r²SCAN gives a (010)-oriented CdIn<sub>3</sub>Zr<sub>2</sub> surface in Cmmm a ΔE<sub>ads</sub> of undissociated NH<sub>3</sub> at the r²SCAN level of -1.15 eV.
r²SCAN gives a (110)-oriented SbScZr<sub>2</sub> surface in I-4 a γ<sub>surf</sub> of 1.19 J/m2.
r²SCAN gives a nitrogen interstitial defect in RuSb<sub>2</sub>Zr<sub>5</sub> in I4/mcm a binding energy for single-N insertion of 2.72 eV, a change in cell volume induced by one extra nitrogen atom of 11.1 Å^3 and a change in the cell's net magnetic moment due to a single nitrogen interstitial of 0.00 μ_B.
r2SCAN+U predicts that VSbO5 in Pnma has a K<sub>0</sub> of 117 GPa.
r²SCAN gives CaCdGe in P-62m a K<sub>0</sub> of 56 GPa.
HSE06 gives Hf1 Sn1 Te4 in Cmc2_1 a computed band gap of 0.52 eV.
HSE06 predicts that S<sub>8</sub>SnZr<sub>4</sub> in R-3m has a computed band gap of 0.00 eV.
HSE06, as a correction to r2SCAN+rVV10 predicts that the (110) surface of chalcopyrite AgGaSe2 in I-42d has an ionization potential from the HSE06 hybrid functional of 5.99 eV and an E<sub>vac</sub> − E<sub>CBM</sub> (HSE06, most stable face) of 4.47 eV.
r²SCAN gives Al<sub>3</sub>FeTa<sub>2</sub> in P6<sub>3</sub>/mmc a ρ of 9.29 g cm⁻³, a signed distance to the hull of all other phases (positive above) of -40 meV atom⁻¹, a cohesive energy per atom of 5.60 eV/atom and an electronic density of states at the Fermi level N(E<sub>F</sub>) of 0.36 per eV per atom.
optB86b-vdW gives DyH<sub>2</sub>I in R-3m (remark: 4f moments left out) a magnetic moment of 0.00 μ_B/atom.
r²SCAN gives Co<sub>3</sub>Ga<sub>2</sub> in P4/mmm an atomic volume of 11.6 Å³ per atom.
r²SCAN gives SrCa2CdO4 in Cmmm a modulus of rigidity of 61 GPa and an E of 156 GPa.